Computed values

At the scalar-relativistic CCSD(T) level, a two-atom system of uncharged H and La in free space (lowest-energy electronic solution found, head-on encounter, energy as E_CM) (remark: not checked against measurements; less sure, as one determinant describes the pair poorly) shows a distance of closest approach (at 3000 eV) of 0.116 Å.